First-principles data

hydroxylated wurtzite ZnO(0001), with 5.6 bridging OH per nm², surface O atom (bonded to H and 2 Zn; 0.2 Å above the adsorbate-free surface's top heavy atom) beside intact adsorbed SiMe2(NMe2)2, coverage 0.92 per nm² by r2SCAN+rVV10 (remark: the slab has an unscreened polarization field; a bond of the surface opens) => bonded O–H distance 0.96 angstrom, minimum O–Zn bond length 1.99 angstrom, longest O-Zn bond distance 2.11 angstrom
a-HfO2 functionalized with OH at 6.7 groups/nm², O atom (bonded to H and C, and to Hf of the surface) of intact adsorbed tBuOH, adsorbate coverage of 0.84 per nm² by r2SCAN+rVV10 (remark: one small patch, and a learned potential made the glass) => bonded O–H distance 0.97 angstrom, bonded O–C distance 1.46 angstrom, length of the O-Hf bond to the substrate 2.36 angstrom, height z (z = 0 at the top heavy atom of the adsorbate-free surface) -1.5 angstrom